First-principles data

formula; symmetry; system; method; mean electron effective mass [m_e]
Br₃Cd₂ClO₄Pb₄; P1; -; DFT-LDA; 0.42
La₂MgO₆Si; I4/m; -; WC; 0.58
AlGa₄N₃P₂; C2; -; vdW-DF3-opt2; 0.14
OPb; P6₃mc; 2D slab, 2 layers; rVV10; 0.63